Calculated properties

PET-OMat-S (machine-learned potential) predicts that Pt3Cd3ZnSn (Pmm2) has a softest optical mode frequency at q = 0 (negative if unstable) of 24.22 cm-1.

DFT (PBEsol) predicts that Si (pressure: 1.5 GPa) has a static dielectric constant of 13. Experimentally, Si (Fd-3m) at ambient pressure has a static permittivity of 12 (298 K).